compound & symmetry & case & functional & remark & result \\
\hline
FeIr7 & Fm-3m & - & DFT-r2SCAN & not the ground state & lowest optical phonon at the zone centre (negative if imaginary) 90.45 cm⁻¹ \\
Pt3SeS3Te2 & P3m1 & +2.4% biaxial strain in the (0001) plane & rVV10 & - & lowest optical phonon at the zone centre (negative if imaginary) 30.91 cm⁻¹ \\
Fr2AsOCl4F & I4mm & - & DFT-r2SCAN & - & mean electronic relative permittivity 2.679; long-wavelength refractive index (mean over directions) 1.637; birefringence (extraordinary less ordinary index) -0.072 \\
Rb2K3NaF6 & C2 & - & r2SCAN+D3(BJ) & doubtful: it includes the strain energy of another functional's geometry & energy of formation -2.87 eV per atom \\